1. YAgTe₂ [P4̄2₁m], +2% uniaxial strain along [110]: GGA-PBEsol mean transverse strain -0.535 %
2. ordered Si₁.₅Ge₁.₅N₄ [R3], +4.5% uniaxial strain along [0001]: GGA-PBEsol mean transverse strain -0.911 %
3. hexagonal MnNiGe, +1.5% uniaxial strain along [1-100]: GGA-PBE mean transverse strain -0.422 %
4. CoCuAl₂ [P4/mmm], +3% uniaxial strain along [001]: GGA-PBE mean transverse strain -1.113 %
5. Co₂NiCu₂ [P3m1], -1.5% uniaxial strain along [0001]: GGA-PBEsol mean transverse strain 0.361 %
6. K2Ag2SeTe [P4mm], +0.8% uniaxial strain along [001]: GGA-PBEsol mean transverse strain -0.249 %
7. TaVN2 [P3m1], -3% uniaxial strain along [0001]: r²SCAN mean transverse strain 0.670 %
8. AgIn2Sn2 [I4/mmm], -1% uniaxial strain along [110]: GGA-PBEsol mean transverse strain 0.433 %
9. Co2ZrSi2 [I4/mmm], -1.5% uniaxial strain along [001]: GGA-PBEsol mean transverse strain 0.461 %
10. BiSbTe₃ [P3m1], +1.5% uniaxial strain along [11-20]: r2SCAN+D3(BJ) mean transverse strain -0.516 %
11. WNbS₂Te₂ [P3m1], -3% uniaxial strain along [11-20]: rVV10 mean transverse strain 0.652 %
12. BaFe₂TiO₆ [R3], +2% uniaxial strain along [0001]: r²SCAN mean transverse strain -0.422 %
13. rhombohedral Al4C3 [R-3m], -1% uniaxial strain along [0001]: GGA-PBE mean transverse strain 0.126 %
14. Mg₃Zn₂CdS₃Se₃ [P31m], -2.4% uniaxial strain along [0001]: GGA-PBEsol mean transverse strain 0.723 %
15. In₅AlP₆ [P4̄m2], +2.4% uniaxial strain along [001]: GGA-PBE mean transverse strain -0.799 %
16. D022 NbAl3 [I4/mmm], +3.6% uniaxial strain along [001]: GGA-PBEsol mean transverse strain -0.423 %